First-principles data

transition-state theory on optB88-vdW//r2SCAN+rVV10 predicts that the reaction Ru(acac)2(CO)2 → C12H13O6Ru* + H* (by C-H scission, with the H going to the surface's N; Ru(acac)2(CO)2 = bis(acetylacetonato)dicarbonylruthenium) on clean TiN(100) surface (1.78 nm² periodic slab, gas held at 10 Pa) (remark: r2SCAN+rVV10 missed its lab check on sticking probabilities) has a log10(k<sub>rev</sub>/s⁻¹) at 250 °C of 8.2.
ωB97M-V//r2SCAN+rVV10 predicts that the reaction HfCl4 → HfCl3* + Cl* at a full inhibitor layer of benzoic acid (bound by PhCOOH + OH* → C7H5O2* + H2O; 5.0 per nm²) on a-HfO<sub>2</sub> slab with 6.7 surface OH per nm² (slab cell with a surface area of 1.19 nm²) (remark: not checked against measurements; a higher saddle may lie on the way; one patch of a glass that a learned potential made) has a transition-state energy referenced to the reactants at infinite separation of 1.61 eV, an activation barrier from the adsorbed state of 2.11 eV and a ΔE‡ shift of the TS level by the inhibitor (inhibited − uninhibited, best site on each) of 4.16 eV.